Computed values

According to r²SCAN, Y3InO6 in R-3, rhombohedral has an O 2p electron count per atom (filled states) of 5.0 and a centre of gravity of the occupied O 2p states with respect to the top of the valence band of -1.45 eV.

At the r²SCAN+rVV10 level, CsRbBr2 in P4/mmm, tetragonal shows a Cs 5p electron count per atom (filled states) of 6.0, a centre of gravity of the occupied Cs 5p states with respect to the top of the valence band of -6.10 eV, a Rb 4p electron count per atom (filled states) of 6.0, a centre of gravity of the occupied Rb 4p states with respect to the top of the valence band of -9.01 eV, a Br 4p electron count per atom (filled states) of 5.8 and a centre of gravity of the occupied Br 4p states with respect to the top of the valence band of -0.37 eV.

According to r²SCAN+U, CeBrCl2 in P21/m, monoclinic has a Ce 5d electron count per atom (filled states) of 1.5, a Ce 4f electron count per atom (filled states) of 1.2, a centre of gravity of the occupied Ce 4f states with respect to the top of the valence band of -0.18 eV, a Br 4p electron count per atom (filled states) of 5.3, a centre of gravity of the occupied Br 4p states with respect to the top of the valence band of -2.06 eV and a Cl 3p electron count per atom (filled states) of 5.4.

According to r²SCAN+rVV10, TlPrTe2 in R-3m, rhombohedral has a Te 5p electron count per atom (filled states) of 4.5 and a centre of gravity of the occupied Te 5p states with respect to the top of the valence band of -2.46 eV.